We ran r2SCAN+U on CuMo3O10·H2O (Pnma) and found that its magnitude of the H quadrupole coupling constant is 0.259 MHz and its highest nuclear quadrupole resonance frequency of hydrogen is 0.202 MHz.

We ran r2SCAN+rVV10 on GeSb4Se7 (P-3m1) and found that its electron effective mass is 0.19 m_e.

We ran r2SCAN on ThPd (Pnma) and found that its mean Bader basin volume V_Bader of Th is 24.4 Å3 and its mean Bader basin volume V_Bader of Pd is 24.5 Å3.

We ran r2SCAN on VCo5 (Cmmm) and found that its CIELAB lightness L* is 82, its a* value is 1, its CIELAB b* is -1 and its chroma in the CIE L*a*b* colour space is 1.